Q: What does hybrid DFT (HSE06) give for the Si_Hf-S_O complex in monoclinic HfO₂ (P2₁/c) (remark: some electrons of S_O–Si_Hf(-2) may be the host's own; some electrons of Si_Hf(-2) may be the host's own; a level of S_O–Si_Hf may be missing)?
A: The pair binding energy (Fermi level at the conduction band minimum, > 0 is attractive) is 0.93 eV.

Q: What does hybrid DFT (HSE06) give for the Mg_Hf-Al_Zr complex in HfZrO₄ (Pc) (alloy with ordered site occupancy) (remark: Al_Zr–Mg_Hf can rearrange into a lower defect)?
A: The pair binding energy (Fermi level in the middle of the gap, > 0 is attractive) is -0.08 eV and the pair binding energy (Fermi level at the conduction band minimum, > 0 is attractive) is -0.08 eV.